Calculated properties

- Al4 As2 In1 N3 (space group R3m, rhombohedral): r²SCAN volume 15.8 Å³/atom